Computed values

CSi5 [P2/c, monoclinic]; PBEsol; heat of formation: 0.14 eV atom⁻¹
Hf6SiGe5 [C2, monoclinic]; r2SCAN; average Hf-site bond length (7 nearest neighbors): 2.792 angstrom